DFT results

Fe3IrP2 in Pmc21 by r2SCAN => second-order elastic constant C$_{44}$ 79.0 GPa, second-order elastic constant C$_{55}$ 118 GPa, second-order elastic constant C$_{66}$ 90.0 GPa